Computed values

Compound & Space group & System & Theory & Remark & Result \\
\hline
amorphous Zr41Si11N48 & - & without spin & DFT-r2SCAN & not checked against measurements; a learned potential made the glass & density 5.44 g/cm³; density of states at the Fermi level 0.15 states/(eV atom) \\
RhF$_6$ crystal & - & molecular crystal, space group Pnma, 4 formula units per primitive cell, hypothetical packing copied from the Ir analogue & rev-vdW-DF2 & - & density 3.601 g/cm³; shortest lattice constant 4.985 Å; middle lattice constant 8.564 Å; longest lattice constant 9.371 Å; lowest optical phonon wavenumber at Γ 28 cm-1 \\
solid Hf(hmds)(C5H5)Cl2 & - & molecular crystal, space group P$\bar{1}$, Z = 2 in the primitive cell, hypothetical structure based on the Ti analogue & rev-vdW-DF2 & - & density 1.872 g/cm³ \\
TaSi$_2$ (tantalum silicide) & No. 180 & oxygen atoms inserted at random interstitial positions, 5.8 defects per 100 lattice sites & DFT-PBEsol & the interstitials may not be on their most stable site & density 8.92 g/cm³; volume change from the perfect crystal with as many sites (uncertain by 0.5 points or more) 3.9 % \\
polar orthorhombic (Pca21) Hf$_{0.5}$Zr$_{0.5}$O$_2$ with Zn on 3.12% of the cation sites and compensating vacancies on 1.56% of the O sites & - & (001) film, +2% epitaxial strain, one Zr$_{16}$Hf$_{15}$ZnO$_{63}$ SQS supercell & r²SCAN+rVV10 & - & density 7.841 g/cm³; effective polar phonon frequency 284 cm-1 \\
wurtzite ZnO with Mg on 66.7% of the cation sites & - & (0001) film at +2% biaxial strain, one quasi-random Mg32Zn16O48 cell & r²SCAN+rVV10 & - & density 3.798 g/cm³; effective polar phonon frequency (perpendicular to c) 477 cm-1; effective polar phonon frequency (along c) 389 cm-1 \\
solid Mo(C5Me5)(CH2SiMe3)O2 (CH2SiMe3 has SMILES C[Si](C)(C)[CH2-]) & - & molecular crystal, space group Pnma, 4 formula units per primitive cell, hypothetical packing copied from the W analogue & rev-vdW-DF2 & - & density 1.459 g/cm³; shortest lattice constant 9.294 Å; middle lattice constant 11.935 Å; longest lattice constant 14.378 Å \\
silicon-doped Pca2_1 HfO$_2$ (6.25% of cation sites) with the dopants filling neighbouring cation planes perpendicular to the polar c axis successively & - & relaxed lattice, Hf$_{30}$Si$_2$O$_{64}$ simulation cell & r²SCAN+rVV10 & - & density 10.092 g/cm³; effective polar phonon frequency 303 cm-1 \\
(Mg, Ti)-codoped w-Al$_{0.75}$Sc$_{0.25}$N with Mg on 8.33% and Ti on 8.33% of cation sites & - & unstressed, disorder represented by a single Al$_{28}$Sc$_{12}$Ti$_4$Mg$_4$N$_{48}$ quasirandom cell & r²SCAN+rVV10 & - & density 3.385 g/cm³; effective polar phonon frequency (perpendicular to c) 609 cm-1; effective polar phonon frequency (along c) 482 cm-1 \\
solid Fe(C8H14NO)2 (C8H14NO has SMILES CC([O-])=CC(C)=NC(C)C) & - & molecular crystal, space group Iba2, 4 formula units per primitive cell & rev-vdW-DF2 & - & density 1.333 g/cm³; shortest lattice constant 10.599 Å; middle lattice constant 15.598 Å; longest lattice constant 20.265 Å \\
w-Al$_{0.67}$Sc$_{0.33}$N:Y with Y at 16.7% of cation sites & - & unstressed, disorder represented by a single Al$_{24}$Sc$_{16}$Y$_8$N$_{48}$ quasirandom cell & r²SCAN+rVV10 & - & density 3.788 g/cm³; effective polar phonon frequency (perpendicular to c) 555 cm-1; effective polar phonon frequency (along c) 417 cm-1 \\
m-phase Hf$_{0.25}$Zr$_{0.75}$O$_2$ (P21/c) with a cerium content of 6.25% of all cations & - & unstressed, disorder represented by a single Zr$_{23}$Hf$_7$Ce$_2$O$_{64}$ quasirandom cell & r²SCAN+rVV10 & - & density 6.829 g/cm³; effective polar phonon frequency 340 cm-1 \\
polar orthorhombic (Pca21) HfO2 with Ca on 3.12% of the cation sites and compensating vacancies on 1.56% of the O sites & - & (111) film at +2% biaxial strain, one quasi-random Hf31CaO63 cell & r²SCAN+rVV10 & - & density 10.033 g/cm³; effective polar phonon frequency 285 cm-1 \\
MoSi2 & I4/mmm & randomly placed B atoms on Si sites, 5.8 per 100 lattice sites, or 9% of the Si sites & DFT-PBEsol & - & density 6.37 g/cm³; volume change from the perfect crystal with as many sites (uncertain by 0.5 points or more) -2.4 % \\
Mo$_3$Si (molybdenum silicide) & No. 223 & atomic site-swapping disorder, long-range order parameter S = 0.50, with 1 fully ordered and 0 fully disordered & DFT-PBEsol & - & density 8.99 g/cm³; volume change from the perfect crystal with as many sites (uncertain by 0.5 points or more) 2.4 % \\
solid Cr(CH2SiMe3)4 (CH2SiMe3 has SMILES C[Si](C)(C)[CH2-]) & - & C2/c molecular crystal, primitive cell of 2 formula units, disorder represented by an ordered model & rev-vdW-DF2 & - & density 1.076 g/cm³; lattice constant along the unique axis 8.888 Å \\
intermetallic Cu$_3$Al & No. 59 & randomly distributed Cu_Al substitutional defects, 25% of Al sites, equivalent to 6.2 per 100 total lattice sites & DFT-PBEsol & - & density 7.99 g/cm³; volume change from the perfect crystal with as many sites (uncertain by 0.5 points or more) -1.1 % \\
In-doped m-HfO$_2$ (P21/c), 6.25 cat% In, with 1.56% compensating O vacancies & - & film constrained in plane to the (111) net of the polar phase, biaxially strained by -2%, own lowest-energy orientation, alloy modeled by one Hf$_{30}$In$_2$O$_{63}$ SQS & r²SCAN+rVV10 & the monoclinic phase is strongly distorted & density 9.992 g/cm³; effective polar phonon frequency 305 cm-1 \\
(Ca, Zr)-codoped w-GaN with Ca on 8.33% and Zr on 8.33% of cation sites & - & (0001) film, +2% epitaxial strain, one Ga$_{40}$Ca$_4$Zr$_4$N$_{48}$ SQS supercell & r²SCAN+rVV10 & - & density 5.574 g/cm³; effective polar phonon frequency (perpendicular to c) 496 cm-1; effective polar phonon frequency (along c) 451 cm-1 \\
HfO$_2$ in the tetragonal P42/nmc phase with 6.25% tin substitution on the cation sublattice & - & film constrained in plane to the (111) net of the polar phase, biaxially strained by +2%, own lowest-energy orientation, alloy modeled by one Hf$_{30}$Sn$_2$O$_{64}$ SQS & r²SCAN+rVV10 & the tetragonal cell is distorted, and is tetragonal only on average & density 10.221 g/cm³; effective polar phonon frequency 165 cm-1 \\
intermetallic CuAl$_2$ & No. 140 & vacancies created by randomly removing Cu atoms, 9% of Cu sites, equivalent to 2.9 per 100 total lattice sites & DFT-PBEsol & - & density 4.34 g/cm³; volume change from the perfect crystal with as many sites (uncertain by 0.5 points or more) -1.3 % \\
monoclinic (P21/c) Hf0.5Zr0.5O2 with Si on 6.25% of the cation sites and uncompensated vacancies on 1.56% of the O sites & - & stress-free, one quasi-random Hf15Zr15Si2O63 cell & r²SCAN+rVV10 & - & density 7.707 g/cm³; effective polar phonon frequency 349 cm-1 \\
tetragonal (P42/nmc) HfO2 with Y on 6.25% of the cation sites and compensating vacancies on 1.56% of the O sites & - & clamped to the polar phase's (111) plane at +1% biaxial strain, in its own lowest orientation, one quasi-random Hf30Y2O63 cell & r²SCAN+rVV10 & the tetragonal cell is distorted, and is tetragonal only on average & density 10.144 g/cm³; effective polar phonon frequency 184 cm-1 \\
solid Cu(C8H14NO)2 (C8H14NO has SMILES CC([O-])=CC(C)=NC(C)C) & - & molecular solid crystallizing in C2/c, primitive cell containing 2 formula units & rev-vdW-DF2 & - & density 1.319 g/cm³; lattice constant along the unique axis 9.805 Å; lowest optical phonon wavenumber at Γ 30 cm-1 \\